According to RPBE//r2SCAN+rVV10, the ligand transfer O* + SO2Cl2 → O-SO2Cl* + Cl*, which hands Cl to a top Hf atom (originally bonded to 6 O) on adsorbate-free m-HfO2(-111) (1.31 nm² cell) (remark: not checked against measurements) has an adsorption energy before reaction (negative if bound) of 0.68 eV.
At the HSE06-D3(BJ)//r2SCAN+rVV10 level, the reaction O-H* + Mn(EtCp)2 → O-Mn(EtCp)* + EtCpH (first ligand exchange) on SiO2(101) surface (α-cristobalite) bearing 4.9 OH/nm² as single silanols (1.63 nm² cell) (remark: not checked against measurements; the gas's spin state is unsure) shows an adsorption energy before reaction (negative if bound) of -0.84 eV, a reaction energy (from the separated reactants to the separated products) of -0.38 eV, a reaction energy (from the separated reactants to the separated products, at the best site found) of -0.92 eV and a reaction energy (from the separated reactants to the adsorbed products, before desorption) of -1.47 eV.
At the RPBE//r2SCAN+rVV10 level, the reaction O-H* + Ti(NMe2)4 → O-Ti(NMe2)3* + HNMe2 (first ligand exchange) on hydroxylated monoclinic ZrO2(-111) with 4.5 bridging OH/nm² (1.33 nm² cell) (remark: not checked against measurements) shows an adsorption energy before reaction (negative if bound) of 1.79 eV, a reaction energy (from the separated reactants to the separated products) of 0.50 eV, a reaction energy (from the separated reactants to the separated products, at the best site found) of -0.68 eV, a reaction energy (from the separated reactants to the adsorbed products, before desorption) of 1.64 eV and a desorption energy of the gaseous product of -1.14 eV.
According to r2SCAN+rVV10, the etch step (*Si)(*SiH)2SiH + MeOH(g) → (*Si)(*SiH)2Si(OCH3) + H2(g) (MeOH replacing H) on H/Si(110) at a coverage of one H on every top-layer Si atom (1.25 nm² cell) (remark: not checked against measurements) has an adsorption energy before reaction (negative if bound) of -0.23 eV, a reaction energy (from the separated reactants to the separated products) of -0.71 eV, a reaction energy (from the separated reactants to the adsorbed products, before desorption) of -0.74 eV and a desorption energy of the gaseous product of 0.03 eV.
According to HSE06-D3(BJ)//r2SCAN+rVV10, the reaction SiH2Cl2(g) → SiHCl2* + H* (dissociative adsorption) at two neighbouring atoms of a step's edge (bare C and bare C) on bilayer-stepped 4H-SiC(0001), otherwise H-saturated (2.62 nm² cell) (remark: not checked against measurements) has an adsorption energy before reaction (negative if bound) of -0.45 eV and a reaction energy (from the separated reactants to the product) of -4.10 eV.
At the r2SCAN+rVV10 level, the reaction Ge-H* + AlMe2(OiPr) → Ge-AlMe(OiPr)* + CH4 (ligand exchange on a hydrogen-ended surface) on Ge(100)-(2×1), with one H on each dimer atom (1.28 nm² cell) (remark: not checked against measurements) shows an adsorption energy before reaction (negative if bound) of -0.62 eV, a reaction energy (from the separated reactants to the separated products) of -1.02 eV, a reaction energy (from the separated reactants to the adsorbed products, before desorption) of -1.24 eV and a desorption energy of the gaseous product of 0.22 eV.
At the rev-vdW-DF2//r2SCAN+rVV10 level, the reaction AsH3(g) → AsH2* + H* (dissociative adsorption; AsH2 goes to the Ga atom and H to the P atom) at two bonded surface atoms (bare Ga and bare P) on clean In0.5Ga0.5P(110) (1.36 nm² cell) (remark: not checked against measurements; one random arrangement of the alloy) shows an adsorption energy before reaction (negative if bound) of -0.52 eV and a reaction energy (from the separated reactants to the product) of -0.85 eV.
According to r2SCAN+rVV10, the reaction Ga(CH3)3(g) → Ga(CH3)2* + CH3* (dissociative adsorption; Ga(CH3)2 goes to the As atom and CH3 to the Ga atom) at a threefold atom at the trench's edge and the dimer atom that it bears (bare Ga and bare As) on clean GaAs(001)(2×4)-β2 (2.55 nm² cell) (remark: not checked against measurements) has an adsorption energy before reaction (negative if bound) of -0.64 eV and a reaction energy (from the separated reactants to the product) of -1.53 eV.